KMnBr2F [P4/mmm]
functional: r²SCAN+U+rVV10
m_e* (DOS): 0.38 m0
N_C (300 K): 5.9e+18 cm⁻³
spacing of the two lowest conduction bands in the spin channel of the CBM: 0.35 eV
effective mass (holes): 4.4 m0
effective hole mass for density of states calculations: 14 m0
hole effective density of states (Nv) at 300 K: 1.3e+21 cm⁻³

yttrium plutonium bromide (YPuBr6) [C2]
functional: r²SCAN+rVV10
principal component of the electric field gradient at the yttrium site: 0.85 ×10²¹ V/m²
asymmetry parameter of the electric field gradient at Y: 0.23

cesium silver copper bromide (CsAgCu2Br4) [I222]
functional: r²SCAN+rVV10 shifted to the HSE06 gap
lowest photon energy with direct absorption coefficient α_dir ≥ 1 μm⁻¹: 4.14 eV
computed absorption edge offset above E_g: 0.82 eV
lowest photon energy with direct absorption coefficient α_dir ≥ 10 μm⁻¹: 4.60 eV
direct absorption coefficient at 589 nm: 0.00 per μm
photovoltaic efficiency limit of a 0.5 μm film from direct optical transitions: 0.0 %

Li6Nd(BO3)3 [P21/c]
functional: r2SCAN meta-GGA
E_f: -2.64 eV atom⁻¹

LiMn3S4F2 [P-3m1]
functional: r²SCAN+rVV10
Mn 3d orbital occupancy per atom: 5.2
centroid of the occupied Mn 3d PDOS (E_F = 0): -3.42 eV
S 3p orbital occupancy per atom: 4.7
centroid of the occupied S 3p PDOS (E_F = 0): -3.38 eV
F 2p orbital occupancy per atom: 5.7
centroid of the occupied F 2p PDOS (E_F = 0): -5.91 eV

C8H6O5Zn [Pca21]
functional: r2SCAN meta-GGA
bandgap (r2SCAN, SOC not included): 3.89 eV

intermetallic Pd8Au3 [C2/m]
functional: r2SCAN meta-GGA
net magnetization: 0.17 μB per atom

Hf3RhIr2Al3 [P-62m]
functional: r2SCAN meta-GGA
CIE L*: 76
a*: 1
CIELAB b* (+ yellow, − blue): -6
CIELAB chroma C*: 6

intermetallic Sc2AuZn2 [Cm]
functional: r2SCAN meta-GGA
optical reflectivity R at 450 nm: 47 %
optical reflectivity R at 550 nm: 52 %
optical reflectivity R at 633 nm: 58 %
optical reflectivity R at 650 nm: 59 %

intermetallic VCrPt6 [P-6m2]
functional: r2SCAN meta-GGA
Drude plasma frequency: 3.27 eV
square root of the mean-square Fermi velocity: 2.11 ×10⁵ m/s
bulk resistivity × electron mean free path: 11.2 ×10⁻¹⁶ Ω m²
minimum unscreened plasma frequency: 2.37 eV
largest principal value of ω_p: 3.63 eV
best-axis ρλ: 9.51 ×10⁻¹⁶ Ω m²

BaCu2(AsO4)2 [P2_1/c]
functional: r2SCAN meta-GGA
nearest-neighbour bond length d(As–O): 1.69 Å
nearest-neighbour bond length d(Cu–O): 1.94 Å
nearest-neighbour bond length d(Ba–O): 2.75 Å

Hg2PCl [Pmma]
functional: r²SCAN+rVV10
mean atomic volume: 26.6 Å^3/atom

Fe4Al11 [P-1]
functional: r2SCAN meta-GGA
mean atomic volume: 13.6 Å^3/atom

LiSrScCl6 [P-31c]
functional: r²SCAN+rVV10
principal component of the electric field gradient at the lithium site: -0.007 ×10²¹ V/m²
asymmetry parameter of the electric field gradient at Li: 0.00
magnitude of C_Q(Li): 0.0066 MHz
highest-frequency Li NQR line: 0.0033 MHz
principal component of the electric field gradient at the strontium site: -0.80 ×10²¹ V/m²
asymmetry parameter of the electric field gradient at Sr: 0.00

intermetallic Mg15Co [P-6m2]
functional: r2SCAN meta-GGA
nearest-neighbour bond length d(Mg–Co): 2.98 Å
smallest magnesium–magnesium separation d_min: 3.03 Å

lanthanum iron bromide (LaFe2Br8) [Cm]
functional: r²SCAN+U+rVV10
electron effective mass: 19.00 m0

Na3Sr3AlP4 [P63mc]
functional: r²SCAN+rVV10
mean atomic volume: 25.3 Å^3/atom

C7H3KN2O6 [C2/c]
functional: r²SCAN+rVV10
N 2p orbital occupancy per atom: 1.8
nitrogen 2p band centre (filled states only, valence band top at zero): -7.98 eV
H 1s orbital occupancy per atom: 0.6
hydrogen 1s band centre (filled states only, valence band top at zero): -5.80 eV

barium calcium copper fluoride (BaCaCuF7) [P2_1/c]
functional: r2SCAN meta-GGA
elastic constant C44: 29.9 GPa
elastic constant C55: 22.8 GPa
elastic constant C66: 31.5 GPa
elastic constant C15: 7.9 GPa
elastic constant C25: -5.6 GPa
elastic constant C35: 1.5 GPa

intermetallic LaYNiRh [Amm2]
functional: r2SCAN meta-GGA
Drude plasma frequency: 4.05 eV
square root of the mean-square Fermi velocity: 4.92 ×10⁵ m/s
bulk resistivity × electron mean free path: 15.2 ×10⁻¹⁶ Ω m²
minimum unscreened plasma frequency: 3.69 eV
largest principal value of ω_p: 4.31 eV
best-axis ρλ: 13.9 ×10⁻¹⁶ Ω m²

ordered Zr0.5Ti0.5Rh2Zn [P4/mmm]
functional: r2SCAN meta-GGA
interband ε_2 at 0.5 eV: 59
interband ε_2 at 0.75 eV: 60
interband ε_2 at 1 eV: 45
interband ε_2 at 1.25 eV: 38
interband ε_2 at 1.5 eV: 30
interband ε_2 at 2 eV: 16

lithium americium tungsten oxide (LiAmW2O8) [P2/c]
functional: r2SCAN meta-GGA
computed smallest direct gap: 0.51 eV
computed band gap in the presence of spin-orbit coupling: 0.27 eV

barium copper silicide (BaCu4Si2) [Cmmm]
functional: r2SCAN meta-GGA
interband ε_2 at 3 eV: 9.1
interband ε_2 at 5 eV: 6.3

sodium gadolinium copper fluoride (NaGdCu2F8) [I422]
functional: r²SCAN+U
nearest-neighbour bond length d(Cu–F): 1.90 Å
nearest-neighbour bond length d(Gd–F): 2.31 Å
nearest-neighbour bond length d(Na–F): 2.40 Å

CsLaSiO4 [P21/m]
functional: HSE06 hybrid DFT
computed smallest direct gap: 6.27 eV
computed band gap in the presence of spin-orbit coupling: 6.25 eV

cesium strontium vanadium oxide (Cs2SrV4O12) [P4/mmm]
functional: HSE06 hybrid DFT
computed smallest direct gap: 4.23 eV
computed band gap in the presence of spin-orbit coupling: 4.23 eV

BaWS4 [I41/a]
functional: HSE06 hybrid DFT
computed smallest direct gap: 2.34 eV
computed band gap in the presence of spin-orbit coupling: 2.27 eV
computed lowest direct bandgap including spin-orbit interaction: 2.34 eV

V2Pd8Au [C2/m]
functional: r2SCAN meta-GGA
N(E_F) with SOC: 0.73 per eV per atom

NiCO4 [P2_1]
functional: r²SCAN+U
elastic constant C11: 149 GPa
elastic constant C12: 40.8 GPa
elastic constant C13: 53.1 GPa
elastic constant C22: 96.4 GPa
elastic constant C23: 47.8 GPa
elastic constant C33: 196 GPa

Y3Te2Se2 [C2/m]
functional: r²SCAN+rVV10
nearest-neighbour bond length d(Y–Se): 2.89 Å
nearest-neighbour bond length d(Y–Te): 3.01 Å

lanthanum magnesium zinc telluride (La2MgZnTe5) [Cmc2_1]
functional: r²SCAN+rVV10
average Bader volume per La atom: 23.3 Å^3
average Bader volume per Mg atom: 6.7 Å^3
average Bader volume per Zn atom: 15.6 Å^3
average Bader volume per Te atom: 39.9 Å^3

indium iridium selenide (InIrSe3) [C2/m]
functional: r2SCAN meta-GGA
principal component of the electric field gradient at the indium site: 14.2 ×10²¹ V/m²
asymmetry parameter of the electric field gradient at In: 0.77
magnitude of C_Q(In): 265 MHz
highest-frequency In NQR line: 42.1 MHz